Simulation summary

Compound  Space group  System  Functional  Remark  Result
m-hafnium dioxide  -  lanthanum-tungsten pair (La_{Hf}–W_{Hf}), charge -1, spin 1, about C1 symmetry, nucleus: Hf with 7 O at 1.98 to 2.35 Å, 3.46 Å from the atom with the most spin  r2SCAN on HSE06 geometries  hardly checked against measurements for such a metal; the isotropic part lacks core polarization  ¹⁷⁷Hf Fermi contact hyperfine interaction 4.42 MHz; dipolar ¹⁷⁷Hf hyperfine coupling constant T (A∥ = a_iso + 2T) 0.41 MHz
surface reaction RuCl₄(ads) + AlCl₂(ads) → AlCl₃(ads) + RuCl₃(ads) on Al/Ru-terminated RuAl(110)  -  -  rev-vdW-DF2  close to its periodic image, so may depend on the cell's size; the saddle is only one stage's, and another may be higher; DFT didn't follow the whole path  Ru-Cl bond length in the transition state (breaking bond) 3.31 Å; length of the forming Cl-Al bond in the transition state 2.23 Å; ν_imag of the transition state (magnitude, slab frozen) 69 cm-1; total net Bader charge of the adsorbed species in the TS geometry -1.40 e; ZPE correction to Ea,fwd -0.03 eV
a-InGaZnO (In:Ga:Zn = 4:1:1)  -  O atom (bonded to 2 In, 1 Ga and 1 Zn; 2.45 Å from the defect) at an O vacancy (charge +2; the missing O was bonded to 4 In; nearest metals In at 2.0 Å, In at 2.6 Å, In at 2.6 Å, In at 2.7 Å and In at 3.6 Å)  LAK on r2SCAN geometries  such values missed their lab check; a learned potential made the glass; includes a lasting rearrangement of the glass  ¹⁷O quadrupolar coupling constant C_Q 4.31 MHz
the reaction CHNH* → CNH* + H* on Al-terminated NiAl(100)  -  -  RPBE//rev-vdW-DF2  -  transition-state energy relative to the adsorbed reactant 1.89 eV
alpha-MoO3  Pnma  interstitial W, with the pure elements as reservoirs  HSE06  a lower state may be missing; an unsure finite-size correction; a hybrid suits this metal reservoir poorly; not checked against measurements  formation energy at the VBM for charge state +6 -13.90 eV
vapor-phase conversion of IrCl(CO)₃ and SiH₂Cl₂ into IrH(CO)₃ and SiHCl₃ by exchange of ligands  -  -  r2SCAN-D4//ωB97X-D3(BJ)  not checked against measurements  enthalpy of the singlet transition state for step 1 of 2 relative to the separated reactants at 298 K 9.6 kJ/mol
baddeleyite (zirconium oxide)  -  fluorine-yttrium pair (F_{O}–Y_{Zr}), charge +1, spin 1/2, on the O site with 3 Zr at a mean 2.09 Å, about C1 symmetry, nucleus: O with 3 Zr at 2.05 to 2.18 Å, 2.82 Å from the atom with the most spin  PBEsol on HSE06 geometries  -  a_iso(¹⁷O) -4.87 MHz; A_dip(¹⁷O) (A∥ = A_iso + 2A_dip) -10.6 MHz; oxygen-17 quadrupole coupling constant (QCC) -1.20 MHz; Voronoi spin population of the atom 0.069 electrons
H-passivated Si(100)-2×1 surface made up of H–Si–Si–H dimers  -  band of the skeletal bend at C bonded to two C and O (mixed with the skeletal bend at Ir bonded to four O and Si; the 4th highest in wavenumber of 4 such; 2 modes per cell) at the reacting site after the step Si-H* + Ir(acac)3 → Si-Ir(acac)2* + Hacac, 1.2 nm² supercell  r2SCAN+rVV10  the product may have lower forms  intensity-weighted harmonic frequency ΣI_iω_i/ΣI_i 439 cm-1; harmonic frequency of the deuterated isotopologue (D replacing H) 404 cm-1
non-crystalline InGaZnO₄ formed by cooling at 270 kelvin per picosecond  -  In atom (with a share of the trapped electrons; neighbours O at 2.10, 2.13, 2.26 and 2.47 Å; nearest metal In at 2.75 Å; 2.95 Å from the defect) at interstitial H (charge -1; as a hydroxyl; nearest metals Zn at 2.3 Å, Zn at 2.4 Å, In at 3.0 Å, Ga at 3.0 Å and In at 3.0 Å)  HSE06 on r2SCAN geometries  such values missed their lab check, which had only other elements; a learned potential made the glass; metals trap two of the electrons, and in HSE06 such forms are almost never as stable as charge +1  indium-115 quadrupolar coupling C_Q -373 MHz; EFG asymmetry parameter η 0.65
reaction Ru(C6H6)(chd)* → Ru(C6H6)* + chd* on Ru(10-15) precovered with 5.9 O per nm²  -  1.69 nm² cell, chd: 1,3-cyclohexadiene  optB88-vdW//rev-vdW-DF2  the same calculation in rev-vdW-DF2 missed its lab check on clean surfaces' barriers; the barrier may be far too high, as the path may not begin at the reactant's lowest pose; the layer rearranges into a higher form than its reference, and a lower one may exist; the search may have missed a lower arrangement of the layer; no saddle was found on the path  E_max of the proposed path vs. gas-phase reactant -2.63 eV; adsorbate-induced change in the proposed pathway's maximum energy with respect to the clean surface (gas reference) 0.94 eV
clean (10-10) surface of β-Si₃N₄  -  C atom (bonded to 2 O and C, and to Si of the surface) of intact adsorbed acetic acid, adsorbate coverage of 0.76 per nm²  HSE06 ΔSCF on r2SCAN+rVV10 geometries  not checked against measurements; at best metastable, as a reacted form is lower; a bond of the surface opens  chemical shift ΔEb of the carbon 1s binding energy relative to carbon bonded to 2 oxygen atoms and to carbon in AcOH vapour -2.82 eV
(10-14) NiCl₂ with one additional NiCl₂ unit  -  reaction Ni(TMEDA)* + 2 Cl* → NiCl2(TMEDA)(g) (TMEDA = tetramethylethylenediamine) at the added Ni atom (originally bonded to 4 Cl), surface unit cell of 1.44 nm²  rev-vdW-DF2//r2SCAN+rVV10  not checked against measurements  energy change on desorption of the etch product 1.70 eV
amorphous Ga-Zn oxide (Ga:Zn = 1:1)  -  O atom (neighbours Ga at 1.88 Å (which has 4 O), Zn at 2.01 Å (4 O), Zn at 2.04 Å (4 O), Zn at 2.07 Å (4 O); 3.14 Å from the defect) at an O vacancy (charge +2; the missing O was bonded to 2 Ga and 1 Zn; nearest metals Ga at 3.0 Å, Zn at 3.0 Å, Ga at 3.0 Å, Ga at 3.0 Å and Ga at 3.7 Å), 1 eV broadening, energy scale calibrated to ZnO's measured peak  LAK with a full core hole on r2SCAN geometries  such values missed their lab check; a learned potential made the glass; includes a lasting rearrangement of the glass  oxygen K-edge photoabsorption onset (defined by σ reaching 0.25 Mb) 532.43 eV; center of gravity of the O K-edge absorption from 528 to 548 eV 538.43 eV; O K-edge XAS peak position (1st of 2 peaks) 535.2 eV; hν at the 2nd of 2 O K-edge absorption maxima 541.1 eV
Pca2₁ ZrO₂ with Mg on 3.12% and Nb on 6.25% of the cation sites  -  fully relaxed, one Zr₂₉Nb₂MgO₆₄ SQS, lowest unconstrained polarization switching pathway found for 32 f.u.  HSE06 on r2SCAN+rVV10 geometries  not checked against measurements  energy barrier for polarization reversal 28.7 meV per formula unit
Ca-doped polar orthorhombic ZrO₂ (Pca2₁) with Ca on 6.25% of cation sites and charge-compensating vacancies on 3.12% of O sites  -  (001) film with εxx = εyy = +2% in the film plane, one quasirandom Zr₃₀Ca₂O₆₂ supercell, monodomain, index 1 for the long axis, index 3 for the polarization direction relative to fluorite  r²SCAN  not checked against measurements; the polar phase is strongly distorted  elastic stiffness C44 57 GPa; elastic stiffness C55 42 GPa; elastic stiffness C66 62 GPa
cubic gallium(III) arsenide  -  vanadium incorporated on the gallium sublattice, charge -1, spin 3/2, about C3v symmetry, nucleus: Ga with 4 As at 2.42 to 2.46 Å, 3.93 Å from the atom with the most spin, mean of 3 alike  r2SCAN on HSE06 geometries  rough, as it's sensitive to the k-mesh; the isotropic part lacks core polarization; in a test radical the isotropic part was over 25% off the all-electron value  ⁶⁹Ga isotropic hyperfine coupling 14.6 MHz; b(⁶⁹Ga) (axial hf term, A∥ = a + 2b) 0.40 MHz
gaseous TeCl(SMe)  -  name: chloro(methanethiolato)tellurium  G0W0@ωB97X-D3(BJ)//ωB97X-D3(BJ)  not checked against measurements  vertical ionization energy from occupied level 8 (counted from the HOMO, degenerate levels as one) 15.4 eV; vertical ionization energy from occupied level 9 (counted from the HOMO, degenerate levels as one) 18.7 eV; vertical ionization energy from occupied level 10 (counted from the HOMO, degenerate levels as one) 21.6 eV; vertical ionization energy from occupied level 11 (counted from the HOMO, degenerate levels as one) 24.6 eV; vertical ionization energy from occupied level 12 (counted from the HOMO, degenerate levels as one) 25.1 eV
(110) SrTiO₃/SrHfO₃ perovskite SL  -  2:2 layering, zero stress, Pc, pc axes labelled a ≤ b  r2SCAN+rVV10  this method missed its lab check; the cell is polar, so this may be a frozen ferroelectric's response; omits the quantum motion that keeps real SrTiO3 non-polar  frequency of the soft mode polarized along a 188 cm-1; ω_soft (E ∥ b) 188 cm-1; soft-mode frequency along the c axis 156 cm-1; soft-mode share of the a-axis lattice permittivity 0.16; Δε_soft/ε_ion along b 0.16; soft-mode share of the c-axis lattice permittivity 0.15
oxygen vacancy with N added, close to the interface between SiO₂ and Si(001) (model 2)  -  at a depth of 0.8 Å in the Si from interface 1  r²SCAN  one site in one model; includes a wider rearrangement of the stack; its depth differs with its charge; not checked against measurements  energy of the passivation reaction with respect to free N₂ molecules, for a Fermi level at the center of the Si bandgap (negative values exothermic) -1.00 eV; energy of the passivation reaction consuming NH₃ and liberating 3/2 H₂, for a Fermi level in the middle of the Si gap (negative values exothermic) -0.01 eV
amorphous In-Ga oxide (In:Ga = 3:1)  -  O atom (bonded to 1 In and 2 Ga; 3.23 Å from the defect) at an O vacancy (charge +2; the missing O was bonded to 3 In; nearest metals In at 2.4 Å, In at 2.6 Å, In at 2.8 Å, In at 2.8 Å and Ga at 2.9 Å)  HSE06 on r2SCAN geometries  such values missed their lab check; a learned potential made the glass  ¹⁷O quadrupolar coupling constant C_Q 6.31 MHz
alpha-Al2O3  R-3c  Hg on Al's site, net spin 2 μB at charge +1 and 1 μB at charge 0  DD-r2SCAN  such barriers missed their lab check, and real ones can be far lower  classical barrier for hole capture at charge state 0 (configuration-coordinate diagram) 0.57 eV; Marcus activation energy for hole capture by the defect in charge state 0 0.41 eV
C₆H₆(ads) on the mixed Si–Ti termination of C54-TiSi₂(131) (unit cell edges a < b < c)  -  -  detailed balance with unit sticking on r2SCAN+rVV10//rev-vdW-DF2  the same calculation in rev-vdW-DF2 missed its lab check on binding energies  base-10 logarithm of the desorption rate constant in s⁻¹ at 200 °C 1.9; base-10 logarithm of the desorption rate constant in s⁻¹ at 300 °C 4.4; base-10 logarithm of the desorption rate constant in s⁻¹ at 400 °C 6.2
amorphous In-Ga-Zn oxide (In:Ga:Zn = 3:2:1)  -  Zn atom (neighbours O at 1.94, 1.99, 2.08 and 2.17 Å; H at 1.85 Å; nearest metal In at 3.08 Å; 1.85 Å from the defect) at interstitial H (charge -1; as H on metal; nearest metals Zn at 1.8 Å, In at 1.9 Å, Ga at 2.6 Å, Ga at 3.0 Å and In at 3.0 Å)  r2SCAN ΔSCF  not checked against measurements; a learned potential made the glass; usually not the lowest form at this charge; without the cell's charged background, about 0.2 eV higher per unit of positive charge  Zn 2p core-level binding energy shift relative to the Zn average in the defect-free film -0.14 eV
R3m phase of InGaZnO₄ with hydrogen impurities occupying 1% of the oxygen lattice sites (4.9×10²⁰ per cm³)  -  Ga, Zn in separate layers, ordered array of neutral dopants, site adjacent to 1 Ga and 3 Zn atoms, undoped-host r2SCAN cell, SOC off  LAK on r2SCAN geometries  the same calculation in HSE06 missed its lab check  theoretical bandgap shift of the undoped host with the same number of added electrons and a uniform compensating background 0.006 eV; optical band gap widening (undoped host, same electron concentration, jellium background) 0.773 eV; optical effective mass of the undoped host with the same number of electrons added in a jellium background 0.359 m0; bare free-carrier plasmon energy of the impurity-free host with the same number of added electrons in jellium 1.37 eV